Calculated properties

According to r2SCAN molecular dynamics, the recoil ejection of Si from the surface of bare CoSi2(111), ending in a Si-Co-Si trilayer (kick along the outward normal to the Si atom, which has 3 Si-Si and 3 Si-Co bonds to the surface and is outermost, 1.10 nm² cell at 0 K, one trajectory after a recoil of 6.962 eV) has a backward pull on the Si atom 89.27 fs into the trajectory of 0.60 eV/Å and a backward pull on the Si atom 121.07 fs into the trajectory of 0.30 eV/Å.